DFT results

| Crystal | Symmetry | Case | Theory | Computed direct band gap [eV] |
|---|---|---|---|---|
| TlCu2InCl6 | R-3 | - | evGW0@r²SCAN | 3.272 |
| Ge2Si | I-4m2 | strained +4.5% in shear between [001] and [110] | B1WC | 0.973 |